gaseous SbHCl, name: chlorohydridoantimony by PBE0-D3(BJ)//ωB97X-D3(BJ) (remark: not checked against measurements) → vertical ionization potential 8.56 eV, first adiabatic ionization energy 8.51 eV, vertical electron affinity (VEA) 1.45 eV, EA_adiab 1.58 eV, vertical detachment energy of the anion 1.65 eV